Simulation summary

We ran r2SCAN+rVV10 on Zn2GeSe4 [I-42m] and found that its shear modulus G is 24 GPa and its Young's modulus is 62 GPa.
We ran r²SCAN on VMo3B4 [Amm2] and found that its shear modulus G is 212 GPa and its Young's modulus is 520 GPa.
When ThFeIr2 [P4/mmm] is calculated with r²SCAN, the shear modulus G is 58 GPa and the Young's modulus is 157 GPa.
We ran r²SCAN on Lu2V2O7 [C2/m] and found that its shear modulus G is 47 GPa and its Young's modulus is 126 GPa.
When La2NiGaSi2 [Pmm2] is calculated with r²SCAN, the shear modulus G is 50 GPa and the Young's modulus is 125 GPa.
We ran r2SCAN+rVV10 on Na3GdI3Br3 [Cm] and found that its shear modulus G is 9 GPa and its Young's modulus is 22 GPa.
When ThTcBr [R-3m] is calculated with r2SCAN+rVV10, the shear modulus G is 18 GPa and the Young's modulus is 46 GPa.
We ran r²SCAN on Lu7Nb8MoC16 [P-1] and found that its shear modulus G is 179 GPa and its Young's modulus is 427 GPa.
When magnesium disulfate (MgS2O7) [P212121] is calculated with r²SCAN, the shear modulus G is 27 GPa and the Young's modulus is 67 GPa.
When (N3S4)(NO3) [P21/c] is calculated with r2SCAN+rVV10, the shear modulus G is 7 GPa and the Young's modulus is 19 GPa.
When CuNi2Te4 [Fd-3m] is calculated with r²SCAN, the shear modulus G is 27 GPa and the Young's modulus is 72 GPa.
When Y4As2O [I4/mmm] is calculated with r²SCAN, the shear modulus G is 47 GPa and the Young's modulus is 120 GPa.
We ran r²SCAN on ZnSn2O5 [Cmcm] and found that its shear modulus G is 58 GPa and its Young's modulus is 155 GPa.
When ThNb2O7 [Cmcm] is calculated with r²SCAN, the shear modulus G is 57 GPa and the Young's modulus is 156 GPa.
We ran r²SCAN on LaFe2AsN [Cmcm] and found that its shear modulus G is 68 GPa and its Young's modulus is 173 GPa.
We ran r2SCAN+rVV10 on B2 barium monosulfide and found that its shear modulus G is 27 GPa and its Young's modulus is 69 GPa.
When Ba5Sc6O14 [Cmc21] is calculated with r²SCAN, the shear modulus G is 17 GPa and the Young's modulus is 48 GPa.
When TaRhGa [Pnma] is calculated with r²SCAN, the shear modulus G is 64 GPa and the Young's modulus is 172 GPa.
We ran r²SCAN on Ir2ZrIn [I4/mmm] and found that its shear modulus G is 97 GPa and its Young's modulus is 252 GPa.
We ran PBEsol on HoRuGa3 [Pm-3m] and found that its shear modulus G is 67 GPa and its Young's modulus is 170 GPa.
When lanthanum dodecaboride (LaB12) [Fm-3m] is calculated with r²SCAN, the shear modulus G is 203 GPa and the Young's modulus is 464 GPa.
When HfAsSe [Immm] is calculated with r2SCAN+rVV10, the shear modulus G is 75 GPa and the Young's modulus is 184 GPa.
When Th5As4Se [Immm] is calculated with r2SCAN+rVV10, the shear modulus G is 47 GPa and the Young's modulus is 124 GPa.
We ran r²SCAN on Sc2ZrN3 [P-3m1] and found that its shear modulus G is 174 GPa and its Young's modulus is 416 GPa.